Simulation summary

[r2SCAN-L] Cr4In (space group I4/m) (remark: not the ground state; doubtful): reflectivity at 589 nm = 66.12 %, index of refraction at 589 nm = 4.809, k at 589 nm = 4.800, index of refraction at 193 nm = 1.410, k at 193 nm = 2.526
[DFT (PBEsol)] NbWIr6 (space group P-6m2), 1 + 1 superlattice: D(E) averaged from about 0.4 eV below to about 0.4 eV above E_F = 0.463 states/eV per atom
[DFT (r2SCAN)] Cd2Ti4SiC (space group P2/c), 2 + 2 superlattice: D(E) averaged from about 0.4 eV below to about 0.4 eV above E_F = 0.608 states/eV per atom
[vdW-DF3-opt2] PtCoO2 delafossite: volume = 10.3 A^3/atom
[DFT (r2SCAN)] Sr2AgHgBi2 (space group P3m1), 1 + 1 superlattice (remark: doubtful: it relaxed to a cell whose proportions differ from the given one's by over 8%): D(E) averaged from about 0.4 eV below to about 0.4 eV above E_F = 0.389 states/eV per atom, maximum zone-centre phonon frequency ω_max of the modelled cell = 127.1 cm-1
[DFT (r2SCAN)] Cr4CoRh (space group Pmma), 2 + 2 superlattice (remark: doubtful): spin polarization ratio near the Fermi energy = -3.06 %, largest local magnetic moment (spin contribution) = 1.665 Bohr magnetons
[DFT (r2SCAN)] WIr2Pt2 (space group P4/m), 1 + 1 superlattice: D(E) averaged from about 0.4 eV below to about 0.4 eV above E_F = 0.945 states/eV per atom
[HISS] Ta5V5Ru2 (space group Pmmm), 1 + 1 superlattice: computed bandgap = 0.00 eV
[DFT (r2SCAN)] Hf3Zr3GeBi2 (space group P-6), 1 + 1 superlattice: volume = 22.5 A^3/atom
[hybrid DFT (HSE06)] Ti2Ir2SiGe (space group Pmn21): computed bandgap = 0.00 eV
[DFT (PBEsol)] V2Cr2GaSnC2 (space group P3m1), 1 + 1 superlattice: mass density = 7.252 g cm⁻³, average nearest-neighbor distance ⟨d_NN⟩ = 2.168 Å, cell parameter a = 2.964 Å, c-axis lattice parameter = 12.59 Å, average bond length from Ga to its 12 closest atoms = 2.806 Å, average bond length from Sn to its 12 closest atoms = 2.889 Å
[optB88-vdW] Li3AgH4S4 (space group P2) (remark: doubtful: it includes the strain energy of another functional's geometry): E_form = -0.78 eV atom⁻¹